Bi2Te2S (space group R-3m), (0001) surface by HSE06, as a correction to r²SCAN+rVV10 → ionization potential from the HSE06 hybrid functional 4.87 eV, electron affinity χ calculated with HSE06 4.43 eV
MgTe (space group F-43m), (110) surface by HSE06, as a correction to r²SCAN+rVV10 → ionization potential from the HSE06 hybrid functional 6.35 eV, electron affinity χ calculated with HSE06 3.02 eV
Cd3SiO5 (space group P4/nmm), (101) surface by HSE06, as a correction to r²SCAN+rVV10 → ionization potential from the HSE06 hybrid functional 6.93 eV, electron affinity χ calculated with HSE06 4.38 eV
PdSeO4 (space group C2/c), (110) surface by HSE06, as a correction to r²SCAN+rVV10 → ionization potential from the HSE06 hybrid functional 7.81 eV, electron affinity χ calculated with HSE06 4.66 eV
FeNa4O4 (space group P-1), (112) surface by HSE06, as a correction to r²SCAN+rVV10 (remark: about 1.1 eV less on a face of like energy) → ionization potential from the HSE06 hybrid functional 5.09 eV, EA (HSE06, most stable surface) 2.58 eV